Calculated properties

Within r²SCAN, Pt7Ni (space group Fm-3m) (remark: without LO-TO splitting) is found to have a highest optical phonon frequency at Γ of 208 1/cm. Sc2NiTl (space group P4/mmm) was studied in r²SCAN (remark: without LO-TO splitting), where its highest optical phonon frequency at Γ equals 251 1/cm. Within HSE06, ZrCuIn (space group F-43m, No. 216) (using the ZrAuIn cell parameters) (remark: without LO-TO splitting) is found to have a highest optical phonon frequency at Γ of 174 1/cm. Hf3W3Ge2Si (space group P-62m, No. 189) (using the Ti3W3Ge2Si cell parameters) was studied in PBEsol (remark: without LO-TO splitting), where its highest optical phonon frequency at Γ equals 489 1/cm. HgCd2S2Se (space group I-4m2) was studied in PBEsol (remark: without LO-TO splitting), where its highest optical phonon frequency at Γ equals 273 1/cm. NaBiSTe (space group R3m, No. 160) was studied in r²SCAN (remark: without LO-TO splitting), where its highest optical phonon frequency at Γ equals 201 1/cm. LaCuSb (space group P6_3/mmc, No. 194) was studied in PBEsol (remark: without LO-TO splitting), where its highest optical phonon frequency at Γ equals 223 1/cm. Within vdW-DF2, KGaC2O6 (space group R-3) (remark: without LO-TO splitting) is found to have a highest optical phonon frequency at Γ of 1297 1/cm. Within PBEsol, B3P2Sb (space group P-4m2) (remark: without LO-TO splitting) is found to have a highest optical phonon frequency at Γ of 745 1/cm. Within r²SCAN, Y2Fe2CSi2 (space group C2/m) (at 1.5 GPa) (remark: without LO-TO splitting) is found to have a highest optical phonon frequency at Γ of 867 1/cm. Within PET-OMAD-S (machine-learned potential), Mg5ZnS2Se2Te2 (space group P1) (remark: without LO-TO splitting) is found to have a highest optical phonon frequency at Γ of 333 1/cm. Within PBEsol, NaH3N3C3O3Cl (space group R3m, No. 160) (remark: without LO-TO splitting) is found to have a highest optical phonon frequency at Γ of 3120 1/cm. Ba2CrSbO6 (space group Fm-3m, No. 225) (+1.5% biaxial strain in (111), no Poisson relaxation) was studied in PET-OMat-S (machine-learned potential) (remark: without LO-TO splitting), where its highest optical phonon frequency at Γ equals 682 1/cm. Within PET-OMAD-S (machine-learned potential), ordered In0.2Al0.8N (space group Imm2, No. 44) (remark: without LO-TO splitting) is found to have a highest optical phonon frequency at Γ of 762 1/cm. Within MACE-MPA-0 (machine-learned potential), SrCaMgPAs (space group Cmc2_1, No. 36) (at a pressure of 1.5 GPa) (remark: without LO-TO splitting) is found to have a highest optical phonon frequency at Γ of 314 1/cm. Within MACE-MPA-0 (machine-learned potential), TiTa3Nb2C6 (space group P3m1) (remark: without LO-TO splitting) is found to have a highest optical phonon frequency at Γ of 690 1/cm.